Simulation summary

When F at a subsurface interstitial site of the Co/Si-terminated CoSi₂(110) surface (F coverage 9.9 atoms/nm² (8 per cell), most weakly bound atom at its most stable site 2.15–4.3 Å below the surface, the rest staying adsorbed) is calculated with rev-vdW-DF2 (remark: this method missed its lab check on pure metals; the layer reconstructs the surface, and other reconstructions may be lower; a host atom moved far off its site; reference state: metastable, as a structure with a displaced host atom lies lower), the energy relative to F on the surface is 2.85 eV.
When a vacancy–nitrogen defect pair (V_{O}–N_{O}) in tetragonal GeO₂ (charge 0, spin 1/2, about C2v symmetry, nucleus: O with 3 Ge at 1.87 to 1.93 Å, 3.99 Å from the atom with the most spin, mean of 4 alike) is calculated with r2SCAN on HSE06 geometries (remark: this charge is never the stable one; in a test radical the isotropic part was over 25% off the all-electron value), the isotropic ¹⁷O hyperfine coupling a is -23.7 MHz and the axial ¹⁷O hyperfine coupling b (A∥ = a + 2b) is -2.02 MHz.
We ran HSE06 on interstitial cobalt (Coᵢ) in Ga₃AlP₄ (P4̄3m) (atomically ordered alloy) (remark: a lower state may be missing; this method missed its lab check) and found that its highest stable charge is 1 e and its lowest stable charge is 0.00 e.
We ran HSE06 ΔSCF on an O atom (bonded to 1 H at 1.00 Å and 2 Al at 1.85 to 1.92 Å; bonded to the added H; 2.6 Å into the amorphous Al2O3 from the interface) at an O vacancy with added 2 H (charge +2; 1.8 Å into the amorphous Al2O3 from the interface) in a stack of amorphous Al2O3 on amorphous SiO2 (remark: atoms' shifts narrowly missed their lab check; one small model of the interface; includes a wider rearrangement of the stack) and found that its core-level O 1s binding-energy shift (relative to the mean line inside the amorphous Al2O3 without the defect) is 2.18 eV.
When the bond scission of adsorbed POF₃ that gives PF₂O* and F* on rhodium (100) is calculated with rev-vdW-DF2 (remark: not checked against measurements), the reaction energy (each species adsorbed separately) is -0.73 eV.
We ran rev-vdW-DF2 on the reaction Al(C2H5)2(Cp)* → Al(C2H5)(Cp)* + C2H5* on Al/Ni-terminated NiAl(110) (remark: this method missed its lab check; an adsorbate's ring lies on the surface, and has nearly left its metal) and found that its activation barrier from the adsorbed reactant is 0.34 eV.
When self-trapped holes (a peroxide at charge +2) in amorphous Ga-Zn oxide (Ga:Zn = 1:5) is calculated with HSE06 (relaxed in HSE06) (remark: a learned potential made the glass; not checked against measurements, and a related check on crystals missed), the standard deviation over sites at the top of the valence band of the effective correlation energy U is 0.52 eV.
When O-deficient, Ag-doped monoclinic HfO₂ (P21/c), 6.25% of cation sites holding Ag and 4.69% of O sites empty for charge neutrality (relaxed lattice parameters and positions (zero stress), one Hf₃₀Ag₂O₆₁ SQS, no configurational averaging) is calculated with r²SCAN (remark: not checked against measurements), the mean optical permittivity is 4.54.